First-principles data

Crystal  Symmetry  System  Theory  Remark  Result
low-density amorphous InGaZnO4 (4.75 g/cm³)  -  O atom (neighbours Ga at 1.83 Å (which has 3 O), In at 2.03 Å (5 O), Zn at 2.10 Å (4 O); 3.14 Å from the defect) at an O vacancy (charge 0; the missing O was bonded to 1 In, 1 Ga and 1 Zn; nearest metals In at 1.6 Å, Ga at 1.7 Å, Zn at 1.8 Å, In at 3.7 Å and Zn at 4.0 Å), broadening width 1 eV, energies corrected to reproduce the experimental peak in ZnO  r2SCAN with half a core hole  not checked against measurements; a learned potential made the glass  O K-edge XANES peak height (absolute cross section, peak 1 of 3) 0.51 Mb; cross section at the 2nd of 3 maxima in the O K-edge NEXAFS 1.16 Mb; σ_peak (O K-edge XAS, peak 3 of 3) 0.87 Mb
gaseous Mo((CH3)3CNH)((CH3)3CN)(NH2)Cl2  -  -  ωB97X-D3(BJ)  -  permanent dipole moment 8.13 D
clean (110) surface of molybdenum  -  band of the symmetric Mo-C stretch of C bonded to three Mo and O (one mode per cell) at the reacting site after the step W(CO)6 → W(CO)5* + CO*, simulation cell of 1.1 nm²  r2SCAN+rVV10  not checked against measurements; the product may have lower forms  IR intensity per cell from the dynamic dipole normal to the surface 0.0 km/mol
zinc-blende ZnS  F-43m  interstitial K  DD-RSH-CAM  a lower state may be missing; a further charge may be stable; this method missed its lab check  highest thermodynamically stable charge state 1 e; lowest charge state that is stable 0.00 e
O vacancy with added 2 H near the interface of SiO2 on Si(001) (model 3)  -  0.3 angstroms inside the silicon from interface 1  r²SCAN  one site in one model; not checked against measurements  binding energy (positive if bound) relative to 2 separate atoms of interstitial H 8.3 Å into the Si (Fermi level at the VBM of Si) 2.57 eV; binding energy (positive if bound) relative to 2 separate atoms of interstitial H 8.3 Å into the Si (Fermi level at mid-gap of Si) 3.33 eV; binding energy (positive if bound) relative to 2 separate atoms of interstitial H 8.3 Å into the Si (Fermi level at the CBM of Si) 3.22 eV
Ge_2O≡Ge• dangling bond with added SH, near the HfO2/Ge(001) interface  -  0.3 Å from the bottom HfO2/Ge(001) interface (interface 2), on the Ge side  TASK  one site in one model; shallow levels aren't counted; a lower structure may be missing; a nearby site is lower; a lower state of another sort isn't counted  single stable charge state over the full range of EF in the Ge gap 0.00 e
surface step SiH3Cl* → SiH2Cl* + H* on the Ni termination of δ-Ni2Si(100) (cell axes b < a < c) covered beforehand with 2.9 PF3 per nm²  -  A = 1.05 nm²  RPBE//rev-vdW-DF2  not checked against measurements; an adsorbed state may be short-lived; it may split as it lands; the layer rearranges into a higher form than its reference, and a lower one may exist  ΔE_rxn (species adsorbed separately) -0.14 eV
the reaction MoI4* → MoI3* + I* on Si-terminated tetragonal MoSi2(112) precovered with 8.1 Cl per nm²  -  1.24 nm² cell  harmonic transition-state theory on rev-vdW-DF2  this method missed its lab check on clean surfaces' barriers; the layer has a lower arrangement that the search missed; the surface itself rearranges; the layer rearranges into a higher form than its reference, and a lower one may exist; may include a further rebuilding of the surface; no saddle, and the path may rise further; may be too fast, as any rise to the separated fragments isn't counted  log10(sr) at 300 °C, with sr the reactive sticking coefficient without blocking by the layer -17.7